When TiNb₂Mn₄Al [P4/mmm, tetragonal] (element: Al, hole: whole) is calculated with r2SCAN, with a whole hole, the absorption cross-section at the first Al K-edge peak with a full core hole is 0.261 Mb.